Calculated properties

Ni$_{2}$Y$_{2}$Zn$_{3}$ (C2/m, monoclinic) / r2SCAN / unscreened plasma energy of free electrons: 4.01 eV / least unscreened plasma energy over polarisations: 3.15 eV / lowest plasmon: 13.60 eV / plasmonic quality −ε1/ε2 at 633 nm: 0.22 / sunlight absorbed by an opaque piece: 39 % / daylight through a 10 nm film: 27 %
AgAu$_{2}$In$_{3}$Y$_{3}$ (P$\bar{6}$2m, hexagonal) / r2SCAN / unscreened plasma energy of free electrons: 3.56 eV / least unscreened plasma energy over polarisations: 2.03 eV / lowest plasmon: 12.32 eV / plasmonic quality −ε1/ε2 at 633 nm: 0.08 / sunlight absorbed by an opaque piece: 41 % / daylight through a 10 nm film: 26 %
BiCaSn$_{2}$ (P4/mmm, tetragonal) / r2SCAN+rVV10 / unscreened plasma energy of free electrons: 7.35 eV / least unscreened plasma energy over polarisations: 6.67 eV / lowest plasmon: 12.83 eV / plasmonic quality −ε1/ε2 at 633 nm: 1.3 / sunlight absorbed by an opaque piece: 20 % / daylight through a 10 nm film: 21 %
C$_{5}$Nb$_{2}$Ta$_{4}$ (C2/m, monoclinic) / r2SCAN / unscreened plasma energy of free electrons: 3.85 eV / least unscreened plasma energy over polarisations: 3.42 eV / lowest plasmon: 23.46 eV / plasmonic quality −ε1/ε2 at 633 nm: 0.12 / sunlight absorbed by an opaque piece: 39 % / daylight through a 10 nm film: 19 %
Ag$_{2}$MgSr$_{5}$ (I4/mcm, tetragonal) / r2SCAN / unscreened plasma energy of free electrons: 2.72 eV / least unscreened plasma energy over polarisations: 2.34 eV / lowest plasmon: 4.51 eV / width of clear window above plasmon: 0.00 eV / plasmonic quality −ε1/ε2 at 633 nm: 1.5 / sunlight absorbed by an opaque piece: 29 %
Rh$_{2}$SnY (P4/mmm, tetragonal) / r2SCAN / unscreened plasma energy of free electrons: 3.96 eV / least unscreened plasma energy over polarisations: 2.88 eV / lowest plasmon: 15.11 eV / sunlight absorbed by an opaque piece: 46 % / daylight through a 10 nm film: 24 % / width of hyperbolic range: 0.00 eV
BiRh$_{2}$Sr$_{5}$ (I4/mcm, tetragonal) / r2SCAN / unscreened plasma energy of free electrons: 2.09 eV / least unscreened plasma energy over polarisations: 1.87 eV / lowest plasmon: 10.05 eV / sunlight absorbed by an opaque piece: 56 % / daylight through a 10 nm film: 37 % / width of hyperbolic range: 0.00 eV
Al$_{5}$Ba$_{3}$SnSr$_{2}$ (P$\bar{6}$m2, hexagonal) / r2SCAN / unscreened plasma energy of free electrons: 2.39 eV / least unscreened plasma energy over polarisations: 2.13 eV / lowest plasmon: 10.63 eV / sunlight absorbed by an opaque piece: 49 % / daylight through a 10 nm film: 24 % / width of hyperbolic range: 0.00 eV
Au$_{5}$Cu$_{4}$Ge (P4/mmm, tetragonal) / r2SCAN / unscreened plasma energy of free electrons: 7.15 eV / least unscreened plasma energy over polarisations: 6.99 eV / plasmonic quality −ε1/ε2 at 633 nm: 1.1 / sunlight absorbed by an opaque piece: 23 % / daylight through a 10 nm film: 32 % / width of hyperbolic range: 0.00 eV
MgTi2Pt3 (P4/mmm) / r2SCAN / unscreened plasma energy of free electrons: 4.90 eV / least unscreened plasma energy over polarisations: 4.84 eV / lowest plasmon: 11.53 eV / plasmonic quality −ε1/ε2 at 633 nm: 0.32 / sunlight absorbed by an opaque piece: 38 % / daylight through a 10 nm film: 24 %
AgAuZn$_{2}$ (Fm$\bar{3}$m, cubic) / r2SCAN / unscreened plasma energy of free electrons: 9.30 eV / lowest plasmon: 11.38 eV / plasmonic quality −ε1/ε2 at 633 nm: 7.1 / sunlight absorbed by an opaque piece: 17 % / daylight through a 10 nm film: 52 % / mean interband ε2 from 800 to 2500 nm: 13
Hf2Cu4ZnAl (P-3m1) / r2SCAN / unscreened plasma energy of free electrons: 3.61 eV / least unscreened plasma energy over polarisations: 2.50 eV / lowest plasmon: 14.48 eV / sunlight absorbed by an opaque piece: 48 % / daylight through a 10 nm film: 25 % / width of hyperbolic range: 0.00 eV